BaTeO<sub>3</sub> (space group Pnma) by r2SCAN meta-GGA => magnetic moment 0.00 Bohr magnetons per atom
Pb(HCO2)(OH) (space group P-1) by r2SCAN meta-GGA => magnetic moment 0.00 Bohr magnetons per atom
Nb<sub>3</sub>CP (space group Cmcm) by r2SCAN meta-GGA => magnetic moment 0.00 Bohr magnetons per atom
CoSBr (space group Pmmn) by r2SCAN+rVV10 => magnetic moment 0.00 Bohr magnetons per atom
AgGaSiSe<sub>4</sub> (space group P1) by r2SCAN meta-GGA => magnetic moment 0.00 Bohr magnetons per atom
Pt<sub>6</sub>HgIn<sub>5</sub> (space group Imm2) by r2SCAN meta-GGA => magnetic moment 0.00 Bohr magnetons per atom
CaLaCo<sub>4</sub>B<sub>4</sub> (space group P4/mmm) by r2SCAN+rVV10 => magnetic moment 0.00 Bohr magnetons per atom
CdIn<sub>2</sub>SiP<sub>4</sub> (space group I-42m) by r2SCAN meta-GGA => magnetic moment 0.00 Bohr magnetons per atom